First-principles data

[r2SCAN+rVV10] disordered RuO2/Ru(0001) with 3.8 OH nm⁻², a stand-in for ruthenium's native oxide, reaction O-H* + HfCl4 → O-HfCl3* + HCl, slab cell with a surface area of 1.57 nm² (remark: this method missed its lab check on barriers; a structure isn't fully relaxed; includes a change of the surface's moments; one patch of a glass that a learned potential made): activation barrier relative to the adsorbed state = 1.12 eV
[ωB97M-V//r2SCAN+rVV10] amorphous MoO3 with 4.1 OH per nm² (a model of molybdenum's native oxide), reaction MoO2Br2 → MoO2Br* + Br*, 1.46 nm² cell (remark: r2SCAN+rVV10 missed its lab check on barriers; from a constrained structure, not a true saddle; one patch of a glass that a learned potential made): activation barrier relative to the adsorbed state = 0.49 eV, saddle-point energy relative to the isolated reactants = -0.22 eV